Computed values

At the DFT (PBEsol) level, the lanthanum ruthenium aluminum oxide La₂RuAlO₆ (#123) shows a density of states N(E) averaged over approximately E_F ± 0.2 eV of 0.339 states/eV per atom, a spin polarization around the Fermi energy of -10.49 % and a maximum atom-resolved spin moment of 0.209 μB.
According to optB88-vdW, α-Ga2O3 (R-3c) has a m_h* (harmonic average over directions) of 1.398 m_0.
At the PBE+D3(BJ) level, W3MoSe8 (Pmm2) (+3.6% uniaxial strain along [010]) shows a lattice parameter a of 3.274 Å, a b-axis lattice constant of 13.23 Å, a cell length c of 5.672 Å, a crystal density of 8.643 g cm⁻³, an average nearest-neighbor distance ⟨d_NN⟩ of 2.534 Å and a shortest W nearest-neighbour distance of 2.530 Å.
According to DFT (PBE), LuY2O4Cl (P4/mmm) (at 6 GPa) has an average volume per atom of 15 Å³/atom.
At the DFT-LDA level, the gallium aluminum phosphide GaAl₂P₃ (#156) (with the lattice vectors of GaAl₂As₃) (remark: without LO-TO splitting) shows a highest Γ-point phonon frequency of 397 cm-1.
According to vdW-DF-C09, intermetallic Mn₃CuAu₂Sn₂ (#38) (+2% uniaxial deformation along [100]) has a net magnetization of 1.2 μB per atom.
According to DFT-LDA, Ga2AlAs3 (P3m1) (-2.4% biaxial strain in the (10-10) plane) has an average volume per atom of 22 Å³/atom.
At the hybrid DFT (HSE06) level, AlGaInO₆Sc (#146) (-1.5% uniaxial deformation along [0001]) shows a calculated E_g (direct) of 5.127 eV.
According to PBE+D2, L12 NbZn3 (Pm-3m) has a density of states N(E) averaged over approximately E_F ± 0.2 eV of 0.341 states/eV per atom and an average Fermi velocity of 5.543 10⁵ m/s.
At the EAM (force field) level, intermetallic AgAl (#6) (-1.5% isotropic strain within the (001) plane) shows a strain energy E_s of 2.508 meV atom⁻¹ and an average in-plane stress (σ_xx + σ_yy)/2 (tensile > 0) of -1.634 GPa.
At the HSE06@PBE level, Ge2As2Te5 (P-3m1) (+4.5% biaxial strain in the (0001) plane) (remark: doubtful: the step to a band edge, which was taken from another method's bands, may not hold here) shows a calculated band gap E_g of 0.4 eV.
At the DFT (PBEsol) level, Li3FeN2 (Ibam) (at 4 GPa) shows a density of states N(E) averaged over approximately E_F ± 0.4 eV of 0.397 states/eV per atom, a spin polarization around the Fermi energy of -22.08 % and a maximum atom-resolved spin moment of 0.393 μB.